Simulation summary

According to r2SCAN+rVV10, a loss peak (mostly the Ge-H stretch of GeH bonded to three Si) in the infrared difference spectrum (after less before, reacting groups only, field normal to the surface, 20 cm-1 line width) of the step Cl* + H* → HCl(g) (at neighbouring atoms of two dimers in one row (Ge-Cl and Ge-H)) on otherwise clean Si(001)-2×1 (2.4 nm² cell) (remark: the product may have lower forms) has a harmonic wavenumber of 2107 cm-1.
According to r2SCAN+rVV10, a gain peak (mostly the O-H stretch of hydrogen-bonded OH bonded to Si; the higher in wavenumber of 2 such) in the infrared difference spectrum (after less before, reacting groups only, field normal to the surface, 20 cm-1 line width) of the step O-H* + SiMe2(NMe2)2 → O-SiMe(NMe2)2* + CH4 on OH-terminated amorphous SiO2 (4.1 OH nm⁻²) (in-plane cell area of 1.5 nm²) (remark: such values missed their lab check in r2SCAN+rVV10; one small patch, and a learned potential made the glass; the product may have lower forms) has a harmonic wavenumber of 3458 cm-1.